| crystal | system | functional | remark | result |
|---|---|---|---|---|
| o-Hf0.5Zr0.5O2 (Pca2₁, polar) | (111) film, +3% biaxial strain, Hf16Zr16O64 SQS cell, homogeneous polarization switching with polar and spacer layers interchanged | r2SCAN+rVV10 | another path to the same state is lower | V/N_cation at the transition state 36.03 Å³; calculated band gap Eg (at the transition state) 5.1 eV |
| polar orthorhombic (Pca21) ZrO2 with Al on 6.25% of the cation sites and compensating vacancies on 1.56% of the O sites | (111) film, in-plane biaxial strain +2%, a single quasi-random Zr30Al2O63 configuration | r2SCAN+rVV10 | the polar phase is strongly distorted | V/N_cation 34.20 Å³; average anion off-centring along the polar direction, relative to the fluorite sites 0.203 Å; average in-plane stress (positive = tensile, negative = compressive) 4.1 GPa |
| Pca21-phase HfO2 doped with 12.5% La and 6.25% Ti (cation-site basis) and containing 3.12% compensating O vacancies (O-site basis) | fully relaxed, one Hf26La4Ti2O62 SQS, uniform shift-across (SA) switching path through Pbcm, O passing through the cation planes | r2SCAN+rVV10 | the polar phase is strongly distorted; includes an atom's hop to another site | V/N_cation at the transition state 33.34 Å³; calculated band gap Eg (at the transition state) 2.9 eV |
| tetragonal (P42/nmc) ZrO2 with La on 12.5% of the cation sites and compensating vacancies on 3.12% of the O sites, with the dopants clustered on neighbouring sites | stress-free, Zr28La4O62 cell | r2SCAN+rVV10 | the tetragonal cell is distorted, and is tetragonal only on average | V/N_cation 35.04 Å³ |
| polar orthorhombic (Pca21) Hf0.5Zr0.5O2 with Ga on 6.25% of the cation sites and compensating vacancies on 1.56% of the O sites | (111) film, in-plane biaxial strain +2%, a single quasi-random Hf15Zr15Ga2O63 configuration | r2SCAN+rVV10 | - | V/N_cation 34.02 Å³; average anion off-centring along the polar direction, relative to the fluorite sites 0.230 Å; average in-plane stress (positive = tensile, negative = compressive) 5.2 GPa |
| wz-AlN with a cation-site Ga concentration of 50% | zero pressure, one Al24Ga24N48 SQS | r2SCAN+rVV10 | - | V/N_cation 21.68 Å³; unit-cell c/a ratio 1.619; average internal parameter u 0.3785 |
| defective WZ Al0.83Sc0.17N ([V_cation] = 4.17% of cation sites, [V_N] = 4.17% of N sites, mutually compensating) | zero pressure, single Al38Sc8N46 SQS realization, uniform (no nucleation or domain walls) switching through the layered hexagonal structure | r2SCAN+rVV10 | - | V/N_cation at the transition state 20.91 Å³; c/a (TS) 1.303; calculated band gap Eg (at the transition state) 1.5 eV |
| 50 cat% Zr-doped t-HfO2 (P42/nmc) with dopants filling, one after another, neighboring cation layers normal to the polar-phase a axis | Hf16Zr16O64 periodic cell, no epitaxial constraint, relaxed lattice | r2SCAN+rVV10 | - | V/N_cation 33.26 Å³ |
| Mg-doped tetragonal (P42/nmc) HfO2 with Mg on 6.25% of cation sites and compensating vacancies on 3.12% of O sites | polar-phase (001) in-plane lattice, ε∥ = +2%, this phase in its lowest-energy epitaxial orientation, single quasirandom Hf30Mg2O62 supercell | r2SCAN+rVV10 | the tetragonal cell is distorted, and is tetragonal only on average | V/N_cation 34.07 Å³; average in-plane stress (positive = tensile, negative = compressive) 7.9 GPa |
| non-polar orthorhombic (Pbcn) HfO2 with Y on 3.12% of the cation sites and Nb on 3.12% of the cation sites | stress-free, one quasi-random Hf30YNbO64 cell | r2SCAN+rVV10 | - | V/N_cation 36.53 Å³ |
| wurtzite-structure AlN containing 6.25 at.% zinc and 2.08 at.% tungsten relative to total cations | σ = 0, Al44Zn3WN48 SQS (one configuration), lowest path found for P reversal of 48 f.u., no constraint on the path | r2SCAN+rVV10 | - | V/N_cation at the transition state 21.49 Å³; c/a (TS) 1.617; calculated band gap Eg (at the transition state) 2.0 eV |
| Hf0.5Zr0.5O2:(In,Ta) in the polar Pca2₁ phase, on 3.12% and 3.12% of cation sites respectively | no applied stress, Hf15Zr15InTaO64 quasirandom supercell (one configuration), homogeneous reversal via polar-spacer layer interchange | r2SCAN+rVV10 | another path to the same state is lower | V/N_cation at the transition state 35.68 Å³; calculated band gap Eg (at the transition state) 4.7 eV |